Computed values

r2SCAN predicts that Au1 Bi1 Cs1 K1 [Ama2] has an electron effective mass of 0.23 mₑ.

r2SCAN gives Ag2SiSe3 [Cmc21] an electron effective mass of 0.15 mₑ.

r2SCAN predicts that Mg1 Rb2 S1 Te2 Zn1 [Cm] (remark: doubtful) has an electron effective mass of 0.27 mₑ.

revTPSS predicts that Ga1 Ge2 In2 S6 Sc1 [C2] (remark: doubtful) has an electron effective mass of 0.57 mₑ.